Simulation summary

Crystal; Space group; System; Theory; Remark; Result
Rb2NaCuF6; Fm-3m; Zn substituting for Cu, 1 in 4; r2SCAN; -; "cell parameter a 8.363 Å; average distance from the dopant site to its 6 nearest neighbors 1.949 Å; relative variation of the volume per atom 0.637 %"
VPd3; Pm-3m; (111) surface, 4.4 Å film; HSE06; doubtful: it includes the strain energy of another functional's geometry; E_surf 1.33 J/m²
filled Re3B-type V3PN(110); -; 11.7 Å film; r2SCAN; -; electronic density of states near the Fermi level (within about 0.2 eV) 0.771 states/eV per atom
Co2NiCu; P3m1, trigonal; neutral antisite Ni on the Cu sublattice (Ni_Cu), 36-atom cell; r2SCAN; -; "electronic density of states near the Fermi level (within about 0.4 eV) 0.742 states/eV per atom; near-EF spin polarization -58.74 %; net spin magnetic moment per cell 39.1 μB; largest local magnetic moment (spin contribution) 1.901 μB"
Sr4Nb3O10; I4/mmm; Y substituting for Sr (9-fold site), 1 in 8; HSE06; -; electronic density of states near the Fermi level (within about 0.4 eV) 0.228 states/eV per atom
Nb2MoGe6(001); C222, orthorhombic; 6.7 Å film; r2SCAN; -; electronic density of states near the Fermi level (within about 0.2 eV) 0.825 states/eV per atom
PdAu2In; P4/mmm; neutral Pd vacancy, 32-atom cell, from the pure elements; r2SCAN+SOC; -; ΔEf 0.84 eV
Nb3Mo4; R-3; -; r2SCAN; -; formation energy -0.13 eV/atom
FeRhNi2; I4/mmm, tetragonal; -; PBEsol+SOC; -; net magnetization 1.22 μB/atom
Ti2MnSe4S2; C2/m, monoclinic; -; r2SCAN; doubtful: it includes the strain energy of another functional's geometry; formation energy -1.15 eV/atom
Rb3FeO3; C2/m; -; mBEEF; -; "calculated maximum gap around the Fermi energy 2.141 eV; calculated occupied-unoccupied gap 2.141 eV"
HfNi4P2; P4_2/mnm, tetragonal; -; r2SCAN; -; "cell parameter a 6.871 Å; c 3.533 Å; calculated density 9.463 g cm⁻³; nearest-neighbor distance averaged over all atoms 2.294 Å; smallest interatomic separation 2.221 Å"
MgLaSn; P4/nmm, tetragonal; -; MACE-MPA-0 (machine-learned potential); -; wavenumber of the lowest-lying optical phonon at the Brillouin zone centre (negative if imaginary) 51.32 cm^-1
Ti2TaSi2(100); P4/mbm, tetragonal; 10.0 Å film; AM05; doubtful: it includes the strain energy of another functional's geometry; E_surf 3.01 J/m²
Cm3CdO4; Pm-3m, cubic; -; HSEsol; not the ground state; volume 15.0 Å3/atom
Ta4Ga2N(100); Pbam, orthorhombic; 3.6 Å film; HSE12s; -; calculated E_gap 0.00 eV